Computed values

1. Hf2Zr2Mo3Mn5 (space group P-6m2): r2SCAN incompressibility 119 GPa
2. YMnO2(BO3) (space group P3c1): r2SCAN+U enthalpy of formation -2.8 eV atom⁻¹
3. Ir2OS3 (space group P1): r2SCAN+rVV10 calculated bandgap 0.9 eV
4. Mo4Fe3Si5 (space group Amm2): r2SCAN enthalpy of formation -0.3 eV atom⁻¹
5. Ti5Si2O (space group Immm): r2SCAN cell volume per atom 14 A^3/atom
6. MoSe (space group C2/m): r2SCAN cell volume per atom 20 A^3/atom
7. Si3O4N2H2 (space group I-42d): r2SCAN+rVV10 cell volume per atom 12 A^3/atom
8. VPdAu (space group Imm2): LDA rigidity modulus 95 GPa, Young's modulus 251 GPa
9. Li2GeIrO6 (space group R3): r2SCAN density ρ 6.11 g/cm3, decomposition energy (negative if stable) 54 meV per atom, cohesion energy 4.63 eV atom⁻¹
10. Lu2BeO4 (space group I4/mmm): HSE06 calculated minimum direct band gap 3.56 eV
11. YMn2Co (space group R-3m): r2SCAN cell volume per atom 17 A^3/atom
12. Mn2TiO6 (space group P4_2/mnm): HSE06 calculated minimum direct band gap 1.95 eV, density ρ 4.93 g/cm3, decomposition energy (negative if stable) 24 meV per atom